Crystal	Space group	Method	Volumetric mass density [g/cm^3]	ΔE vs. competing phases [meV per atom]	Atomization energy per atom [eV per atom]
GeSi3	I-42d	r2SCAN+rVV10	3.16	6	4.62